Simulation summary

Compound  Symmetry  System  Method  Remark  ⁹¹Zr hyperfine interaction tensor eigenvalue closest to zero [MHz]  Zirconium-91 principal hyperfine coupling (intermediate in magnitude) [MHz]  Zirconium-91 principal hyperfine coupling (largest in magnitude) [MHz]
monoclinic zirconium dioxide  P2_1/c  Al_Zr-Sc_Zr pair, charge -1, spin 1/2, about C1 symmetry, nucleus: Zr with 7 O at 2.06 to 2.31 Å, 4.01 Å from the atom with the most spin  HSE06  this charge is never the stable one; the isotropic part is numerically unsure by about 3 MHz; the isotropic part lacks core polarization  -0.34  -0.39  -0.88
HfZrO4  Pc  La on Hf's site next to a vacancy of O, polar orthorhombic phase, Hf and Zr in alternate (001) planes, charge 0, spin 1/2, on the O site with 2 Hf and 1 Zr at a mean 2.11 Å, about C1 symmetry, nucleus: Zr with 7 O at 2.04 to 2.27 Å, 3.53 Å from the atom with the most spin  HSE06  the isotropic part is numerically unsure by about 3 MHz; the isotropic part lacks core polarization  -13.1  -14.1  -15.6